intermetallic BaMgPd (Cmcm); r²SCAN+rVV10; E_f -0.43 eV/atom
intermetallic Y3Pd3Al2 (P63/mcm); r2SCAN meta-GGA; E_f -0.82 eV/atom
intermetallic LaCu4In8 (I4/mmm); r2SCAN meta-GGA; E_f -0.14 eV/atom
Rb2Hg2PdBr4Cl4 (C2/m); r²SCAN+rVV10; E_f -1.17 eV/atom
FrAuSiS3 (C2/m); r²SCAN+rVV10; E_f -0.91 eV/atom
intermetallic Ca2CoSn8 (P4/mmm); r2SCAN meta-GGA; E_f -0.20 eV/atom
Ag2InGa2 (C2/m); r2SCAN meta-GGA; E_f 0.06 eV/atom
intermetallic K3NaMg2Sn2 (Pm); r2SCAN meta-GGA; E_f -0.22 eV/atom
titanium manganese selenide Ti6MnSe2 (P-62m); r2SCAN meta-GGA; E_f -0.62 eV/atom
lanthanum ruthenium palladium nitride La2RuPdN (P4/mmm); r2SCAN meta-GGA; E_f -0.86 eV/atom
niobium palladium antimonide NbPd9Sb2 (P4/mmm); r2SCAN meta-GGA; E_f -0.38 eV/atom
C10H14Cl6N4Sn (P-1); r²SCAN+rVV10; E_f -0.41 eV/atom